## Ru$_{6}$CoAg in P4/mmm, tetragonal, neutral V$_{\mathrm{Co}}$, 32-atom cell
PBEsol results
density of states within about 0.4 eV of the Fermi level: 1.421 states/eV per atom

## HfTiZn$_{2}$ in Fm-3m, cubic
PBEsol results
density of states within about 0.4 eV of the Fermi level: 0.598 states/eV per atom